{"compound": "the reaction CH3CO* → CH3* + CO* on Ru(0001) precovered with 13.8 O per nm²", "system": "1.02 nm² cell", "method": "r2SCAN+rVV10//rev-vdW-DF2", "remark": "the same calculation in rev-vdW-DF2 missed its lab check on clean surfaces' barriers; the layer rearranges into a higher form than its reference, and a lower one may exist", "reaction barrier measured from the adsorbed reactant [eV]": 1.18, "reverse reaction barrier with respect to separately adsorbed products [eV]": 0.80, "transition-state destabilization relative to the clean surface, both energies referenced to the gas (positive = less stable) [eV]": 1.80}